Calculated properties

Calculations on Hf₂ZrIr₆Pt₃ in C2/m, no. 12 (+1.5% biaxial strain in the (001) plane) with r2SCAN yield a near-Fermi-level density of states (DOS, window half-width ≈ 0.4 eV) of 0.499 states/eV per atom, a strain energy of 12.84 meV/atom and an average in-plane stress (tensile positive) of 8.490 GPa.
Calculations on AuS2 in Pa-3 with LAK yield a near-Fermi-level density of states (DOS, window half-width ≈ 0.4 eV) of 0.414 states/eV per atom.
Calculations on Cd6Se2Te3S in C2 with optB86b-vdW yield a near-Fermi-level density of states (DOS, window half-width ≈ 0.4 eV) of 0.281 states/eV per atom.
With rVV10, we obtain for NbF₄ (niobium(IV) fluoride) in P2₁/c, no. 14 (on the lattice of VF4) a near-Fermi-level density of states (DOS, window half-width ≈ 0.4 eV) of 0.538 states/eV per atom and a maximum phonon frequency at Γ (simulation cell) of 643.6 cm⁻¹.